DFT results

Task: estimate the DFT-r2SCAN result for the (010) surface of B3NPAs (Cm) (4.4 Å film).
Answer: EA 5.1 eV

Task: estimate the DFT-PBEsol result for a (11-20) slab of molybdenum aluminum nitride MoAlN2 (P3m1) (6.0 Å film).
Answer: EA 3.6 eV

Q: What does HSE03 give for a (010) slab of francium sodium iodide Fr2Na3I5 (C2/m) (4.9 Å film)?
A: The EA is 1.5 eV.

Task: estimate the DFT-HSE06 result for a CsIF6(11-20) slab (R-3) (12.2 Å film).
Answer: EA 2.8 eV

Q: What does DFT-r2SCAN give for the (100) surface of CuIn2PSe2 (I-4m2) (4.1 Å film)?
A: The EA is 4.1 eV.

Task: estimate the DFT-r2SCAN result for an O3-NaCoO2(11-20) slab (7.2 Å film) (remark: doubtful: the run may have ended in a false, metastable or unconverged electronic or spin state).
Answer: EA 4.3 eV

Q: What does DFT-HSE06 give for a Ga3Al2N2P3(010) slab (Cm) (7.1 Å film)?
A: The EA is 3.5 eV.

Task: estimate the HISS result for a (010) slab of lutetium zirconium oxide Lu2Zr2O7 (C2/m) (9.2 Å film).
Answer: EA 2.0 eV

Q: What does DFT-HSE06 give for the V_Se[0] defect (site 2 of 3) in a sheet of HfSeTe (27-atom cell) (remark: doubtful)?
A: The EA is 4.5 eV.

Q: What does DFT-PBEsol give for a BiSb3Te6(010) slab (P21/m) (8.5 Å film)?
A: The EA is 4.3 eV.

Q: What does HISS give for the (010) surface of FrLi2As (Pmmn) (7.0 Å film)?
A: The EA is 1.8 eV.

Q: What does HSE06+D3(BJ) give for a sheet of Bi2In2Sb2Te9 (C2/m) (2 layers)?
A: The EA is 4.7 eV.